{"compound": "tetragonal Na2BaPa2O7", "space_group": "I4/mmm, No. 139", "method": "DFT-r2SCAN", "modulus of elasticity in shear [GPa]": 45.9, "Young modulus [GPa]": 117, "lateral contraction ratio ν": 0.28, "ρ_calc [g/cm3]": 6.39, "B [GPa]": 78.4, "universal elastic anisotropy index": 0.82}
{"compound": "monoclinic Y4GeTe2Se", "space_group": "P2/m, No. 10", "method": "r2SCAN+rVV10", "CIELAB lightness": 62, "color coordinate a*": 0.00, "yellowness (b*)": 2, "chroma in the CIE L*a*b* colour space": 2}
{"compound": "orthorhombic LaCuSn2", "space_group": "Cmcm, No. 63", "method": "DFT-r2SCAN", "formation energy from the elements [eV/atom]": -0.60}
{"compound": "triclinic C30H2F20O4Pt", "space_group": "P-1, No. 2", "method": "r2SCAN+rVV10", "n(Pt 5d) per atom summed over filled states": 8.3, "normalized first moment of the occupied Pt 5d projected density of states about the VBM [eV]": -2.08, "n(H 1s) per atom summed over filled states": 0.7, "normalized first moment of the occupied H 1s projected density of states about the VBM [eV]": -6.71, "n(C 2p) per atom summed over filled states": 2.2, "normalized first moment of the occupied C 2p projected density of states about the VBM [eV]": -6.44}
{"compound": "monoclinic Sc5HfN5", "space_group": "C2/m, No. 12", "method": "DFT-r2SCAN", "interband imaginary permittivity ε″ at 3 eV": 2.8, "interband imaginary permittivity ε″ at 5 eV": 5.4}
{"compound": "cubic La12SnSi6", "space_group": "Im-3, No. 204", "method": "DFT-r2SCAN", "K_0 [GPa]": 42}
{"compound": "monoclinic Y6Ge2As3Se", "space_group": "C2/m, No. 12", "method": "DFT-r2SCAN", "N(E_F) [per eV per atom]": 0.29}
{"compound": "orthorhombic WRu6Al5", "space_group": "Cmmm, No. 65", "method": "DFT-r2SCAN", "optical reflectivity R at 450 nm [%]": 51, "optical reflectivity R at 550 nm [%]": 43, "optical reflectivity R at 633 nm [%]": 41, "optical reflectivity R at 650 nm [%]": 40}
{"compound": "monoclinic RbCoOs2O8", "space_group": "C2/m, No. 12", "method": "r2SCAN+U", "net spin moment [μ_B/atom]": 0.00}
{"compound": "rhombohedral Rb4Ce3InS8", "space_group": "R-3m, No. 166", "method": "r2SCAN+rVV10", "saturation magnetisation μ_0M_s [T]": 0.074, "spin polarization at E_F [%]": 85}
{"compound": "monoclinic Co3S4", "space_group": "C2/m, No. 12", "method": "DFT-r2SCAN", "average atomic basin volume of cobalt from Bader analysis [Å3]": 9.3, "average atomic basin volume of sulfur from Bader analysis [Å3]": 18.5}
{"compound": "Hf2TaSi2", "space_group": "P4/mbm", "method": "DFT-r2SCAN", "DOS(E_F) (with SOC) [per eV per atom]": 0.33, "cohesive energy with SOC [eV/atom]": 6.62}